Computed values

Compound & Case & Functional & Remark & Result \\
\hline
t-HfO$_{2}$ & nickel substituting for hafnium & DD-RSH-CAM & - & distance from the Ni atom to its nearest neighbour, O (charge -1) 1.90 Å; displacement of the Ni atom from the lattice site (charge -1) 0.00 Å; distance from the Ni atom to its nearest neighbour, O (charge -2) 2.04 Å; displacement of the Ni atom from the lattice site (charge -2) 0.24 Å; distance from the Ni atom to its nearest neighbour, O (charge -4) 1.97 Å; displacement of the Ni atom from the lattice site (charge -4) 1.07 Å \\
bixbyite Dy$_{2}$O$_{3}$ & interstitial nickel & DFT-r2SCAN & - & distance from the Ni atom to its nearest neighbour, O (charge +4) 1.95 Å; distance from the Ni atom to its nearest neighbour, O (charge +3) 1.95 Å; distance from the Ni atom to its nearest neighbour, O (charge +2) 2.16 Å; distance from the Ni atom to its nearest neighbour, O (charge 0) 1.81 Å \\
MgAl$_{2}$O$_{4}$ spinel & nickel substituting for magnesium & DFT-r2SCAN & this charge state isn't settled & distance from the Ni atom to its nearest neighbour, O (charge -1) 1.97 Å; displacement of the Ni atom from the lattice site (charge -1) 0.13 Å \\